Cs2CrF6, (110) slab, ca. 13 Å thick, outermost fluorine exchanged for chlorine by PBEsol → nearest-neighbor distance averaged over all atoms 2.159 Å, thickness between the outermost atoms 13.00 Å, separation between a replacement atom and the closest atom in the rest of the thin film 2.227 Å
PbSO3 (P2_1/m), (010) face, 8.0 Å thick by r2SCAN → nearest-neighbor distance averaged over all atoms 1.728 Å, slab thickness between the outermost nuclei 7.581 Å, closest atom–atom distance 1.507 Å
CrRu3 (P6_3/mmc), (0001) face, 8.4 Å thick by PBEsol → nearest-neighbor distance averaged over all atoms 2.440 Å, slab thickness between the outermost nuclei 6.181 Å, closest atom–atom distance 2.430 Å
AgPS (Pnma), (100) face, 11.8 Å thick by HSE06 → nearest-neighbor distance averaged over all atoms 2.188 Å, slab thickness between the outermost nuclei 9.924 Å, closest atom–atom distance 2.060 Å
AgCu2 (I4/mmm), (101) face, 10.6 Å thick by r2SCAN → nearest-neighbor distance averaged over all atoms 2.518 Å, slab thickness between the outermost nuclei 9.150 Å, closest atom–atom distance 2.412 Å
Ca2IrPdZn (Imm2), (100) face, 8.3 Å thick by r2SCAN → nearest-neighbor distance averaged over all atoms 2.625 Å, slab thickness between the outermost nuclei 6.332 Å, closest atom–atom distance 2.428 Å
WTaAs3 (C2/m), (100) face, 5.5 Å thick by r2SCAN → nearest-neighbor distance averaged over all atoms 2.560 Å, slab thickness between the outermost nuclei 3.435 Å, closest atom–atom distance 2.532 Å
Rh4Co (R-3m), (10-11) face, 9.2 Å thick by PBEsol → nearest-neighbor distance averaged over all atoms 2.531 Å, slab thickness between the outermost nuclei 8.303 Å, closest atom–atom distance 2.465 Å
Y3PdCu2 (P4/mmm), (110) face, 7.3 Å thick by r2SCAN → nearest-neighbor distance averaged over all atoms 2.917 Å, slab thickness between the outermost nuclei 4.949 Å, closest atom–atom distance 2.821 Å
CaHg, (110) slab, ca. 10 Å thick, outermost mercury exchanged for cadmium by PBEsol → nearest-neighbor distance averaged over all atoms 3.174 Å, thickness between the outermost atoms 8.134 Å, separation between a replacement atom and the closest atom in the rest of the thin film 3.201 Å
BaCuSi (P4/nmm), (100) surface, 4.2 Å film by r2SCAN → nearest-neighbor distance averaged over all atoms 2.590 Å, slab thickness between the outermost nuclei 2.379 Å, closest atom–atom distance 2.285 Å
NbWS3Se (P2_1/m), two-dimensional crystal, layer count 1 by r2SCAN+D3(BJ) → nearest-neighbor distance averaged over all atoms 2.437 Å, thickness between the outermost atoms 3.249 Å, lattice parameter a 3.298 Å, unit cell dimension b 5.718 Å
Cs2Pt2NiSe4 (Fmmm), (110) face, 5.7 Å thick by r2SCAN → nearest-neighbor distance averaged over all atoms 2.611 Å, slab thickness between the outermost nuclei 3.926 Å, closest atom–atom distance 2.309 Å
Rh5Pt4 (I4/mmm), (001) face, 3.8 Å thick by r2SCAN → nearest-neighbor distance averaged over all atoms 2.615 Å, slab thickness between the outermost nuclei 1.841 Å, closest atom–atom distance 2.578 Å
Pd5Sn2 (Ibam), (010) face, 12.5 Å thick by r2SCAN → nearest-neighbor distance averaged over all atoms 2.654 Å, slab thickness between the outermost nuclei 11.75 Å, closest atom–atom distance 2.594 Å
PtPd6Au2 (C2/m), (100) surface, 16.7 Å film by r2SCAN → nearest-neighbor distance averaged over all atoms 2.736 Å, slab thickness between the outermost nuclei 15.46 Å, closest atom–atom distance 2.679 Å